We ran r²SCAN+U on LiTlMoF6 in C2 and found that its Mo magnetic moment is 1.09 μ_B.
We ran r²SCAN+rVV10 on C13H13ClN2O2 in P21 and found that its E_form is -0.22 eV per atom.
We ran DFT (r2SCAN) on Ba3CaH7 in Cmcm and found that its atomic volume is 20.5 Å³/atom.
We ran r²SCAN+U shifted to the HSE06 gap on Mg14ZnMnO16 in P4/mmm and found that its refractive index perpendicular to the c axis at 589 nm is 1.75 and its refractive index at 589 nm for light polarized along c is 1.76.
We ran r²SCAN with spin–orbit coupling on spinel ZnCr2S4 and found that its Cr orbital magnetic moment (spin quantization axis along a) is -0.019 μ_B.
We ran DFT (r2SCAN) on ScAgIn in P-62m and found that its spectral width of the indefinite-permittivity range is 0.19 eV and its average interband contribution to Im(ε) in the 800–2500 nm range is 37.
When Hf2Ni9Sn in P4/mmm is calculated with DFT (r2SCAN), the Sn 5p electron count per atom (filled states) is 3.0 and the EF-referenced center of mass of the occupied Sn 5p partial DOS is -4.71 eV.
We ran DFT (r2SCAN) on Cs2NaNbOF5 in I4mm and found that its electron effective mass is 20.00 m_0.
We ran DFT (r2SCAN) on Hf6RhAl2 in P-62m and found that its plasma frequency is 3.72 eV, its square root of the mean-square Fermi velocity is 3.52 ×10⁵ m/s, its figure of merit ρ0λ is 13.8 ×10⁻¹⁶ Ω m², its plasma frequency along the direction where it is lowest is 2.19 eV, its maximum plasma frequency is 5.64 eV and its product of bulk resistivity and mean free path (ρ0λ) along the optimal axis is 6.84 ×10⁻¹⁶ Ω m².
We ran DFT (r2SCAN) on Ca2Pd5Ga5 in Pmmm and found that its interband imaginary permittivity ε″ at 0.5 eV is 110, its interband imaginary permittivity ε″ at 0.75 eV is 64, its interband imaginary permittivity ε″ at 1 eV is 33, its interband imaginary permittivity ε″ at 1.25 eV is 19, its interband imaginary permittivity ε″ at 1.5 eV is 12 and its interband imaginary permittivity ε″ at 2 eV is 9.2.
When YCrPt6 in P4/mmm is calculated with DFT (r2SCAN), the dNN(Cr–Pt) is 2.76 Å, the Pt–Pt nearest-neighbor distance is 2.76 Å and the dNN(Y–Pt) is 2.82 Å.
We ran DFT (r2SCAN) on GdNpRu2 in P4/mmm and found that its real part ε1 of the complex permittivity for 633 nm light is -3.4 and its imaginary part of the relative permittivity at 633 nm is 25.